compound & case & method & remark & core-level C 1s binding-energy shift (relative to C bonded to 3 H and C in gaseous SiH2(NEt2)2) [eV] \\
\hline
amorphous SiO2 with 4.1 OH per nm² & C atom (in a molecule with no bond to the surface; bonded to 3 H and C; one of 4 alike) of intact adsorbed SiH2(NEt2)2, coverage 0.69 per nm² & PBEsol ΔSCF on r²SCAN+rVV10 geometries & not checked against measurements; one small patch, and a learned potential made the glass; the surface is metastable, as it has a lower form & -0.13 \\